Calculated properties

Compound; Space group; Theory; Result
NaLi2; Fd-3m; PBE; total magnetic moment per atom 0.00 μ_B/atom
half-Heusler MgPdSb; -; r2SCAN; 300 K resistivity of 8-nm-wide square nanowires calculated with the r²SCAN functional 21.7 uOhm cm